Simulation summary

r²SCAN run on Ga₅Pt₂Ca [Immm] finished: real permittivity ε′ at 633 nm = -7.0, ε″(633 nm) = 26